DFT results

Task: estimate the HSE06 hybrid DFT result for CrMoO4F [P4/nmm].
Answer: max. abs. magnetic moment per Cr atom (within atomic spheres) 2.42 μB

Q: What does r²SCAN+rVV10 give for Al(NO3)3·6H2O [C2/c]?
A: The N 2p electron count per atom (filled states) is 1.8, the nitrogen 2p band centre (filled states only, valence band top at zero) is -7.47 eV, the H 1s electron count per atom (filled states) is 0.4, the hydrogen 1s band centre (filled states only, valence band top at zero) is -7.48 eV, the Al 3p electron count per atom (filled states) is 0.7 and the aluminum 3p band centre (filled states only, valence band top at zero) is -5.47 eV.

Task: estimate the r2SCAN meta-GGA result for CaZn2As2 [P-3m1].
Answer: average QTAIM charge of Ca 1.45 e, average QTAIM charge of Zn 0.57 e and average QTAIM charge of As -1.29 e

Q: What does r²SCAN+rVV10 give for Ba4Au2AsP [P2/m]?
A: The Pugh's ductility index (B/G) is 1.93, the vl is 2.89 km s⁻¹, the shear sound velocity is 1.60 km s⁻¹, the Debye sound velocity vD is 1.78 km s⁻¹, the ΘD is 160 K and the minimal lattice thermal conductivity (k_min) is 0.31 W/(m K).

Task: estimate the r2SCAN meta-GGA result for Ba2BiIrO6 [P-1].
Answer: elastic stiffness constant C24 6.9 GPa, elastic stiffness constant C25 -12.1 GPa, elastic stiffness constant C26 5.3 GPa, elastic stiffness constant C34 -5.0 GPa, elastic stiffness constant C35 4.4 GPa and elastic stiffness constant C36 -8.6 GPa

Q: What does r2SCAN meta-GGA give for ZnSn3(P2O7)2 [P21/c]?
A: The electric field gradient Vzz at Zn is -15.0 ×10²¹ V/m², the electric field gradient asymmetry η at the zinc nucleus is 0.49, the magnitude of CQ(Zn) is 44.2 MHz and the frequency of the uppermost Zn NQR line is 12.7 MHz.

Task: estimate the r2SCAN meta-GGA result for ScCoGa5 [P4/mmm].
Answer: Sc 3d electron count per atom (filled states) 2.1, occupied Sc 3d band center relative to the Fermi level -2.45 eV, Co 3d electron count per atom (filled states) 8.0, occupied Co 3d band center relative to the Fermi level -1.90 eV, Ga 4s electron count per atom (filled states) 1.1 and occupied Ga 4s band center relative to the Fermi level -6.82 eV

Q: What does r²SCAN+rVV10 give for Rb2Cr2US6 [C2/m]?
A: The average Bader volume of Rb is 27.3 Å3, the average Bader volume of Cr is 10.0 Å3, the average Bader volume of U is 19.1 Å3 and the average Bader volume of S is 28.2 Å3.

Task: estimate the r2SCAN meta-GGA result for K3YF6 [P21/c].
Answer: elastic stiffness constant C44 14.4 GPa, elastic stiffness constant C55 10.7 GPa, elastic stiffness constant C66 16.7 GPa, elastic stiffness constant C15 0.1 GPa, elastic stiffness constant C25 -2.3 GPa and elastic stiffness constant C35 5.6 GPa

Task: estimate the r2SCAN meta-GGA result for CaAg2In5 [Immm].
Answer: elastic stiffness constant C11 79.2 GPa, elastic stiffness constant C12 37.0 GPa, elastic stiffness constant C13 32.9 GPa, elastic stiffness constant C22 101 GPa, elastic stiffness constant C23 49.3 GPa and elastic stiffness constant C33 72.6 GPa

Task: estimate the r2SCAN meta-GGA result for Na2NbO3F [P4/nmm].
Answer: mean atomic volume 13.3 A^3/atom

Task: estimate the r2SCAN meta-GGA result for SrLaGe4 [I-4m2].
Answer: electric field gradient Vzz at Sr -1.32 ×10²¹ V/m², electric field gradient asymmetry η at the strontium nucleus 0.00, magnitude of CQ(Sr) 9.77 MHz, frequency of the uppermost Sr NQR line 1.63 MHz, electric field gradient Vzz at La -2.68 ×10²¹ V/m² and electric field gradient asymmetry η at the lanthanum nucleus 0.00

Task: estimate the r2SCAN meta-GGA result for Ba4La2Ti3Nb2O18 [R-3m].
Answer: electron effective mass 2.00 m_0

Task: estimate the r2SCAN meta-GGA result for CaMgSe2 [P4/mmm].
Answer: shear modulus of elasticity 39.2 GPa, Young's modulus 95.8 GPa, ν 0.22, ρ_calc 3.92 g cm⁻³, B 57.5 GPa and universal anisotropy index A^U 0.10

Q: What does r²SCAN+U give for Ag4PuF10 [I4/m]?
A: The Ag 4d electron count per atom (filled states) is 9.6, the occupied Ag 4d band center relative to the Fermi level is -1.74 eV, the Pu 6d electron count per atom (filled states) is 1.1, the occupied Pu 6d band center relative to the Fermi level is -4.86 eV, the Pu 5f electron count per atom (filled states) is 4.6 and the occupied Pu 5f band center relative to the Fermi level is -1.94 eV.

Task: estimate the r2SCAN meta-GGA result for Zr2PbC MAX phase.
Answer: mean interband ε″ (800–2500 nm) 24

Task: estimate the r²SCAN + SOC result for Fe4Ni2GeSi [P-4m2].
Answer: orbital moment of Ni for c-axis magnetisation 0.027 μB and orbital magnetic moment of nickel with spins along the a axis 0.027 μB

Q: What does r2SCAN meta-GGA give for Y2Ir2Ag [Immm]?
A: The E_form is -0.68 eV per atom.

Q: What does r2SCAN meta-GGA give for Ba3InHf2O9 [P-3m1]?
A: The magnitude of CQ(Hf) is 5.93 MHz and the frequency of the uppermost Hf NQR line is 1.27 MHz.

Task: estimate the r2SCAN meta-GGA result for Ta3Sn [Pm-3n].
Answer: plasma frequency 3.92 eV, Fermi velocity vF (rms) 2.84 ×10⁵ m/s and resistivity–mean free path product (ρλ) 10.9 ×10⁻¹⁶ Ω m²

Q: What does r2SCAN meta-GGA give for Fr2TlScF6 [Fm-3m]?
A: The shear modulus of elasticity is 14.9 GPa, the Young's modulus is 39.6 GPa, the ν is 0.33, the ρ_calc is 6.39 g cm⁻³, the B is 38.0 GPa and the universal anisotropy index A^U is 0.70.

Task: estimate the r²SCAN+rVV10 result for CsGdTe2 [R-3m].
Answer: VB1–VB2 splitting in the spin channel of the VBM 0.00 eV

Task: estimate the r²SCAN+rVV10 result for Au2Bi3 [P63/mmc].
Answer: compression modulus 81 GPa

Task: estimate the r²SCAN+rVV10 result for PbCeAg2Cl8 [P2/m].
Answer: effective mass of holes in the [101] direction 0.54 m_0, hole effective mass along [010] 12 m_0 and hole effective mass at 3° from [10−1] 26 m_0

Q: What does r2SCAN meta-GGA give for SrCaZn4 [Imm2]?
A: The interband imaginary permittivity ε″ at 3 eV is 7.9 and the interband imaginary permittivity ε″ at 5 eV is 3.9.

Task: estimate the r2SCAN meta-GGA result for BaLaMg10 [Pmmm].
Answer: volume-normalized absorption cross section of a small nanosphere in water (400–700 nm) 16 μm²/μm³ and volume-normalized absorption cross section of a small nanosphere in water (700–1350 nm) 4.0 μm²/μm³

Task: estimate the r²SCAN+rVV10 result for Na2Tl3InI6 [C2/m].
Answer: I 5p electron count per atom (filled states) 5.4 and iodine 5p band centre (filled states only, valence band top at zero) -2.36 eV

Task: estimate the r2SCAN meta-GGA result for CoIr5Al6 [Cmmm].
Answer: magnitude of the spin contribution to the cobalt magnetic moment in the presence of SOC 1.14 μB and net spin magnetisation including spin-orbit coupling 0.79 μB per formula unit

Task: estimate the r2SCAN meta-GGA result for TaPt3 [P21/m].
Answer: calculated Eg 0.00 eV

Q: What does r²SCAN+rVV10 give for Ce(SO4)2·4H2O [Fddd]?
A: The hole mass parallel to the c-axis is 7.4 m_0, the hole effective mass along the a axis is 12 m_0 and the hole effective mass along [010] is 21 m_0.

Q: What does HSE06 hybrid DFT give for LiNiU2S5 [Cmc21]?
A: The calculated Eg is 0.53 eV.

Task: estimate the r²SCAN+rVV10 result for Nb2CS2 [R-3m].
Answer: electric field gradient Vzz at Nb -2.95 ×10²¹ V/m², electric field gradient asymmetry η at the niobium nucleus 0.00, magnitude of CQ(Nb) 22.8 MHz, frequency of the uppermost Nb NQR line 3.81 MHz, electric field gradient Vzz at C 0.20 ×10²¹ V/m² and electric field gradient asymmetry η at the carbon nucleus 0.00